Q: What does LDA give for cubic SnPb3S4 in Pm-3m?
A: The ΔH_f is -0.6 eV atom⁻¹.

Task: estimate the PBEsol result for tetragonal TiMoN in I-4m2.
Answer: volume 12 Å³/atom

Q: What does MACE-MPA-0 (machine-learned potential) give for Se on the S site in zinc-blende ZnS (on 1 of 16 sublattice sites)?
A: The energy of substitution is 0.3 eV.

Task: estimate the PBE result for Ag on the Cu site in tetragonal CuCo2S4 (copper cobalt sulfide) in I4_1/amd (on 1 of 4 sublattice sites).
Answer: density of states within about 0.4 eV of the Fermi energy 0.459 states/eV per atom

Task: estimate the HSE06@PBE result for a neutral Se-on-Sn antisite in ZrSnS3Se in P3m1 (24-atom cell).
Answer: calculated max. energy gap near E_F 1.565 eV and calculated gap between the highest occupied and lowest unoccupied levels 1.565 eV

Task: estimate the r2SCAN result for ferroelectric lithium metatantalate (11-20) in R3c (7.8 Å thick film).
Answer: ionization energy 7.3 eV

Q: What does PBEsol give for In on the Hf site in zinc-blende hafnium(IV) carbide (on 1 of 16 sublattice sites)?
A: The calculated max. energy gap near E_F is 0.290 eV and the calculated gap between the highest occupied and lowest unoccupied levels is 0.000 eV.

Task: estimate the PBEsol result for zinc-blende GaP in F-43m.
Answer: aggregate compressional wave velocity V_P 6.114 km s⁻¹, shear sound speed (polycrystalline) 3.574 km s⁻¹ and Debye temperature (elastic) 434.1 K
Experiment gives it a longitudinal speed of sound of 6.32 km/s (298 K), a transverse speed of sound of 3.75 km/s and a Debye temperature of 446 K (sphalerite).

Q: What does PBEsol give for rhombohedral TiSn3S4Te4 in R3m?
A: The cell parameter a is 7.801 angstrom, the crystal density is 5.301 g/cc, the ⟨d_NN⟩ is 2.611 angstrom and the average nearest-neighbor distance around Te (CN = 4) is 3.020 angstrom.

Task: estimate the PET-OMAD-S (machine-learned potential) result for cubic Li2AgCd in F-43m.
Answer: Voigt–Reuss–Hill shear modulus 11.96 GPa, Young's modulus (Voigt–Reuss–Hill average) 33.12 GPa, elastic stiffness c11 77.35 GPa, elastic stiffness c12 19.40 GPa, elastic stiffness c13 46.04 GPa and elastic stiffness c33 50.87 GPa

Task: estimate the HSE06@PBE result for the (100) surface of HfO2 in Pca21 (7.8 Å film).
Answer: calculated bandgap 5.9 eV
As measured, bulk HfO2 (monoclinic, P21/c) has a band gap of 5.7 eV.

Q: What does PBEsol give for monoclinic LiYO2 (010) (6.1 Å thick film)?
A: The ⟨d_NN⟩ is 1.943 angstrom, the slab thickness between the outermost nuclei is 4.346 angstrom and the minimum interatomic distance is 1.812 angstrom.

Task: estimate the r2SCAN result for Ga on the Sb site in pyrite-type platinum diantimonide in Pa-3 (on 1 of 32 sublattice sites).
Answer: energy of substitution 0.7 eV

Q: What does PBE give for monoclinic CoFe (010) in P2_1/m (6.0 Å thick film)?
A: The density of states within about 0.2 eV of the Fermi energy is 0.927 states/eV per atom, the spin polarisation in the vicinity of the Fermi level is -67.92 % and the largest single-site spin moment (m_max) is 2.819 μ_B.

Q: What does PBE give for rhombohedral CdIn4As4S (11-20) in R3m (4.3 Å thick film)?
A: The specific surface energy is 0.3 J/m².

Task: estimate the PET-OMat-S (machine-learned potential) result for N substituting for S in Zr2CS MAX phase in P63/mmc (1 in 8).
Answer: energy of substitution 1.5 eV